DFT results

When AgF4Na (#140) is calculated with HSE06 hybrid DFT, the optical dielectric constant is 2.40, the minimum optical phonon frequency at q = 0 is 53 cm-1 and the highest optical phonon frequency for q → 0 including the nonanalytic term is 642 cm-1.
When Cs2O3Pb (#63) is calculated with r2SCAN meta-GGA, the optical dielectric constant is 3.70, the minimum optical phonon frequency at q = 0 is 15 cm-1 and the highest optical phonon frequency for q → 0 including the nonanalytic term is 602 cm-1.
When Ag3TaTe4 (P-43m) (temperature: 300) is calculated with r2SCAN meta-GGA, the largest principal value of the r2SCAN BTE lattice thermal conductivity tensor at 300 K is 2.43 W/m-K, the direction-averaged phonon thermal conductivity of the isotopically pure crystal at 300 K from the Boltzmann transport equation with r2SCAN is 2.44 W/m-K, the four-phonon (4ph) share of scattering among the phonons responsible for heat transport at 300 K from the Peierls–Boltzmann equation in r2SCAN is 28 % and the phonon mean-free-path at a normalised accumulated thermal conductivity of 0.5 at 300 K (Peierls–Boltzmann equation, r²SCAN) is 102.6 nm.
We ran r2SCAN+rVV10 on TlNdTe2 (R-3m) and found that its static dielectric constant is 20.7.